formula, symmetry, theory, formation energy [eV/atom]
Ta₃NbB₄S₂, P3m1, r²SCAN+rVV10, -0.75
BaPb₃O₃Cl₂, P1, HSE06, -1.56
strontium selenogallate, P4/nbm, PBE, -1.05
Rb₂MnCrO₄, Pc, r²SCAN, -1.98